Simulation summary

1. SnTiMoTe6 (Cm): LAK (remark: doubtful: it includes the strain energy of another functional's geometry) formation enthalpy -0.20 eV atom⁻¹
2. RuIr (P4/mmm): GGA-PBEsol electronic density of states near the Fermi level (within about 0.2 eV) 0.892 states/eV per atom, average electron speed at the Fermi level 7.045 10⁵ m/s
3. ordered Ge0.5SiSn0.5C (P3m1), ε_biax = +2.25% in the (0001) plane, all other strains zero: PBE+rVV10L theoretical energy band gap 0.00 eV
4. FeAsS (P21/c): r²SCAN (remark: doubtful) hole conductivity effective mass (directional harmonic mean) 1.967 m_0